First-principles data

crystal	symmetry	system	theory	remark	result
amorphous InGaZnO4 (cooled at 270 K/ps)	-	O atom (bonded to 3 In and 1 Zn; 2.56 Å from the defect) at an O vacancy holding two H (charge +2; as one H on metal and a hydroxyl; the missing O was bonded to 1 In, 1 Ga and 2 Zn; nearest metals Ga at 1.8 Å, Zn at 2.1 Å, In at 2.3 Å, Zn at 2.5 Å and Zn at 3.3 Å)	LAK on r2SCAN geometries	such values missed their lab check; a learned potential made the glass	quadrupole coupling C_Q of ¹⁷O 1.77 MHz
Ru	P63/mmc	free-standing 1.88 nm thick (10-10) film, 16 atomic layers, both faces Ru-terminated and cut 0.78 Å above the next layer, 300 K, current along [1-210]	PBEsol on rescaled r2SCAN geometries	not checked against measurements; functionals differ widely on its moments	ballistic conductance per width (Fermi level shifted by -0.2 eV) 31.3 G₀/nm; ballistic conductance per width (Fermi level shifted by -0.1 eV) 31.6 G₀/nm; ballistic conductance per width (Fermi level shifted by +0.1 eV) 30.9 G₀/nm; ballistic conductance per width (Fermi level shifted by +0.2 eV) 31.2 G₀/nm
α-quartz SiO2	-	Fe_i, charge +1, spin 3/2, about C2 symmetry, nucleus: Si with 4 O at 1.60 to 1.65 Å, 3.25 Å from the atom with the most spin, mean of 2 alike	DD-PBE0 on HSE06 geometries	the isotropic part lacks core polarization	isotropic ²⁹Si hyperfine coupling a -0.08 MHz; axial ²⁹Si hyperfine coupling b (A∥ = a + 2b) -0.44 MHz
Zr_i in amorphous Ru50Ta50	-	seeded in the largest open-volume sites and relaxed, site-averaged	r2SCAN	not checked against measurements; a learned potential made the glass	solution energy (against bulk Zr) 0.40 eV
Si(111) with one H on each top Si atom	-	etch step (*Si)2Si(OH)2 + H2O(g) + H2O(g) → (*Si)Si(OH)3 + *SiH + H2O(g) (H2O breaking the Si-Si back bond, with a second H2O as the proton's relay; once the site has reacted with 1 H2O), surface area of 1.15 nm² per cell	r2SCAN+rVV10	not checked against measurements	co-adsorption energy of both molecules before reaction (negative if bound) -0.98 eV
dicobalt hexacarbonyl tert-butylacetylene adsorbed on hydroxylated monoclinic HfO2(-111), with 2.3 terminal OH and 2.3 bridging OH per nm²	-	not dissociated, surface concentration 0.76E14 cm-2	r2SCAN+rVV10	-	shortest bond from adsorbate O to surface Hf 2.62 Å; largest change in Co-C bond length on adsorption 0.017 Å; largest change in C-O bond length on adsorption 0.010 Å